At the r2SCAN with the gap of HSE06, with independent particles level, Ag3SnGe3SiP6 (space group Fmm2) shows a film's extinction coefficient k at 365 nm of 2.47 and a film's refractive index n at 365 nm of 4.06.
According to r2SCAN, with independent particles, orthorhombic InGa2AlBi2Sb2 (space group Pmm2) has a film's extinction coefficient k at 365 nm of 2.56 and a film's refractive index n at 365 nm of 3.99.
According to r2SCAN, with independent particles, rhombohedral W2ReC3 (space group R32) has a film's extinction coefficient k at 365 nm of 2.53 and a film's refractive index n at 365 nm of 3.87.
At the r2SCAN with the gap of HSE06, with independent particles level, tetragonal NiSi3P4 (space group I-42m) shows a film's extinction coefficient k at 365 nm of 2.86 and a film's refractive index n at 365 nm of 3.66.
According to r2SCAN, with independent particles, WMoAl2B2 (space group Amm2) has a film's extinction coefficient k at 365 nm of 2.45 and a film's refractive index n at 365 nm of 3.95.
According to r2SCAN, with independent particles, rhombohedral SrBi6S4 (space group R-3m) has a film's extinction coefficient k at 365 nm of 2.72 and a film's refractive index n at 365 nm of 3.71.
According to r2SCAN+U with the gap of HSE06, with independent particles, rhombohedral Nb6V3O11 (space group R-3m) has a film's extinction coefficient k at 365 nm of 1.67 and a film's refractive index n at 365 nm of 2.78.
According to r2SCAN+U with the gap of HSE06, with independent particles, hexagonal BeTi2O3 (space group P-62m) has a film's extinction coefficient k at 365 nm of 1.34 and a film's refractive index n at 365 nm of 2.40.
According to r2SCAN, with independent particles, monoclinic TaWNi2B2 (space group P2_1/m) has a film's extinction coefficient k at 365 nm of 2.73 and a film's refractive index n at 365 nm of 3.09.
At the r2SCAN with the gap of HSE06, with independent particles level, hexagonal ordered Sn0.5Si0.5 (space group P6_3mc) shows a film's extinction coefficient k at 365 nm of 2.83 and a film's refractive index n at 365 nm of 5.10.
According to r2SCAN, with independent particles, V2CoNi4 (space group C2/m) has a film's extinction coefficient k at 365 nm of 4.03 and a film's refractive index n at 365 nm of 2.21.
At the r2SCAN, with independent particles level, trigonal Re3OsCu (space group P-3m1) shows a film's extinction coefficient k at 365 nm of 3.49 and a film's refractive index n at 365 nm of 3.43.
According to r2SCAN with the gap of HSE06, with independent particles, YNb3O6 (space group P6322) has a film's extinction coefficient k at 365 nm of 0.98 and a film's refractive index n at 365 nm of 3.33.
According to r2SCAN with the gap of HSE06, with independent particles, Co3RuBe16Al3Si (space group R3m) has a film's extinction coefficient k at 365 nm of 2.37 and a film's refractive index n at 365 nm of 4.02.
At the r2SCAN, with independent particles level, tetragonal Ru3OsGa4Al4 (space group P4mm) shows a film's extinction coefficient k at 365 nm of 2.42 and a film's refractive index n at 365 nm of 3.99.
According to r2SCAN, with independent particles, In2Al2Bi3As (space group Cmm2) has a film's extinction coefficient k at 365 nm of 2.58 and a film's refractive index n at 365 nm of 3.94.
According to r2SCAN, with independent particles, LaY3Sb4 (space group Pm-3m) has a film's extinction coefficient k at 365 nm of 1.97 and a film's refractive index n at 365 nm of 2.90.
At the r2SCAN, with independent particles level, orthorhombic La3Ru4Ir4B6 (space group Fmmm) shows a film's extinction coefficient k at 365 nm of 2.53 and a film's refractive index n at 365 nm of 2.94.
At the r2SCAN with the gap of HSE06, with independent particles level, half-Heusler NbIrGe (space group F-43m) shows a film's extinction coefficient k at 365 nm of 2.75 and a film's refractive index n at 365 nm of 4.10.
At the r2SCAN, with independent particles level, tetragonal Ga4Bi3Sb (space group I-42m) shows a film's extinction coefficient k at 365 nm of 2.74 and a film's refractive index n at 365 nm of 3.92.
At the r2SCAN, with independent particles level, tetragonal LaW2Al4 (space group I4/mmm) shows a film's extinction coefficient k at 365 nm of 2.51 and a film's refractive index n at 365 nm of 2.48.
At the r2SCAN with the gap of HSE06, with independent particles level, HfRhBi (space group F-43m) shows a film's extinction coefficient k at 365 nm of 2.67 and a film's refractive index n at 365 nm of 4.10.
At the r2SCAN, with independent particles level, CaBi6S4 (space group P-3m1) shows a film's extinction coefficient k at 365 nm of 2.71 and a film's refractive index n at 365 nm of 3.62.
At the r2SCAN, with independent particles level, BiW3Se6 (space group P-6m2) shows a film's extinction coefficient k at 365 nm of 1.90 and a film's refractive index n at 365 nm of 2.92.